Calculations on a Ni atom (in a molecule with no bond to the surface; bonded to 4 O) of intact adsorbed Ni(acac)2 on SiO₂(101) (α-cristobalite, single SiOH: 4.9 nm⁻²) (surface concentration Γ = 0.61 nm⁻²) with PBEsol ΔSCF on r2SCAN+rVV10 geometries (remark: its lab check passed, but had no case like this; its calibration, in a metal, may not carry over; functionals disagree widely; less sure for a transition metal in a compound) yield a Ni 2p3/2 binding energy (referenced to the vacuum level of the adsorbate-free surface, calibrated to one measured line) of 860.15 eV.
Calculations on a Ni atom (in C3NiO3; bonded to 3 C, and to O of the surface) of the adsorbed product of the step Ni(CO)4 → Ni(CO)3* + CO on hydroxylated α-Al2O3(0001), with 15.3 bridging OH per nm² (coverage 0.73 per nm²) with r2SCAN ΔSCF on r2SCAN+rVV10 geometries (remark: its lab check passed, but had no case like this; its calibration, in a metal, may not carry over; the product may have lower forms; less sure for a transition metal in a compound) yield a Ni 2p3/2 binding energy (referenced to the vacuum level of the adsorbate-free surface, calibrated to one measured line) of 859.27 eV.
With PBEsol ΔSCF on r2SCAN+rVV10 geometries, we obtain for a surface Ni atom (bonded to 4 Si, and to Cl of the adsorbate; 0.2 Å above the adsorbate-free surface's top heavy atom; one of 2 alike) beside intact adsorbed GeCl4 on clean NiSi(010) (Pnma setting, b the shortest axis) (surface concentration Γ = 0.89 nm⁻²) (remark: its lab check passed, but had no case like this; the thin slab distorts; the surface is metastable, as it has a lower form; partly dissociated, with a bond stretched by over 18%; its calibration, in a metal, may not carry over; at best metastable, as a reacted form is lower) an EB(Ni 2p3/2) (EF = 0, calibrated to one experimental line) of 852.85 eV.
With r2SCAN ΔSCF on r2SCAN+rVV10 geometries, we obtain for a surface Ni atom (bonded to 9 Ni, and to C and Mo of the adsorbate; 0.1 Å above the adsorbate-free surface's top heavy atom; one of 2 alike) beside reacted Mo(CO)6 (split into C5MoO5 (on Ni) and CO (on Ni)) on Ni(111) (clean surface) (surface concentration Γ = 1.20 nm⁻²) (remark: its lab check passed, but had no case like this; its calibration, in a metal, may not carry over; other products may be lower; about the mean of a spin-split line) an EB(Ni 2p3/2) (EF = 0, calibrated to one experimental line) of 851.94 eV.